Computed values

Ir₄Co₃Ni₃ (P4/mmm, #123), superlattice, 1/1 stacking / MGGAC (remark: doubtful) / net moment 1.13 μB per atom
AuO (C2/m, #12) / r2SCAN+D3(BJ) / onset of strong absorption (10 per μm) 0.718 eV / reflectance at 589 nm 37.27 % / refractive index at 589 nm 3.339 / extinction coefficient at 589 nm 1.570 / refractive index at 193 nm 1.934 / extinction coefficient at 193 nm 1.451
K2ScInO4 (P-3m1), 1 + 1 superlattice / PBEsol / mean electron mass 0.46 electron masses
BaSrMg₂O₈ (C2, #5), superlattice, 1/1 stacking / MACE-MPA-0 (machine-learned potential) / bulk modulus 85 GPa
MoCoNi3 (Cm) / HSE06 / density of states within about 0.4 eV of the Fermi level 0.339 states/eV per atom / spin polarisation near the Fermi level -33.29 % / largest spin moment on one atom 1.850 μB
delafossite silver aluminum oxide (R3̄m, #166) / optB86b-vdW (remark: doubtful) / hole mass (harmonic mean over directions) 1.179 m_e
Cd₂HfAlPd₄ (P4/mmm, #123), superlattice, 1/1 stacking / rSCAN (remark: doubtful: it includes the strain energy of another functional's geometry) / energy of formation -0.60 eV per atom
ZrVTe4 (P-3m1), 1 + 1 superlattice / r2SCAN+D3(BJ) / energy of formation -0.72 eV per atom
Li₂TaNbFe₂Sn₂ (P4̄m2, #115), superlattice, 1/1 stacking / MACE-MPA-0 (machine-learned potential) / shear modulus (Hill average) 87.98 GPa / Young's modulus (Hill average) 226.2 GPa / Poisson's ratio (Hill average) 0.286 / longitudinal speed of sound in a polycrystal 5.602 km/s / transverse speed of sound in a polycrystal 3.068 km/s / elastic Debye temperature 421.1 K
Fe2CoNi4W (P4/mmm), 1 + 1 superlattice / HSE06 (remark: doubtful) / volume 12.0 Å³ per atom
Er₂SbSe (R3̄m, #166) / HISS / largest spin moment on one atom 3.026 μB
Y6AsPTe4 (P2/m), 1 + 1 superlattice / MS-PBEl / density of states within about 0.4 eV of the Fermi level 0.473 states/eV per atom
HfZrCu₂Ga₂ (P3̄m1, #164), superlattice, 1/1 stacking / PBEsol / bulk modulus 137 GPa
ZrHfCrSe (Amm2, #38), superlattice, 1/1 stacking / r²SCAN (remark: doubtful: a missing or small moment may come from starting with too little spin, or none) / volume 17.7 Å³ per atom
Sr₂Ag₂PBi (P3m1, #156) / LDA (remark: doubtful: it includes the strain energy of another functional's geometry) / energy of formation -0.66 eV per atom
CsCu₂Cl₂I (P2₁/m, #11) / r²SCAN / mean electron mass 0.41 electron masses